Simulation summary

Cu3ZnGa2 in No. 123 was studied in r2SCAN meta-GGA, where its min. optical phonon freq. at Γ (imag. as negative) equals 83.72 cm⁻¹.
Within SevenNet-l3i5 (machine-learned potential), Zn2Sc2Zr in No. 139 is found to have a min. optical phonon freq. at Γ (imag. as negative) of 81.53 cm⁻¹.
rutile RuO2 (biaxially strained by +3% in the (110) plane) was studied in r2SCAN meta-GGA, where its min. optical phonon freq. at Γ (imag. as negative) equals 174.7 cm⁻¹.
Within DFT (PBEsol), Rb2TiCl4Br2 in No. 139 is found to have a min. optical phonon freq. at Γ (imag. as negative) of 19.64 cm⁻¹, a ⟨ε∞⟩ of 3.698, a long-wavelength refractive index n∞ averaged over polarisation directions of 1.923 and a birefringence (ne − no) of 0.090.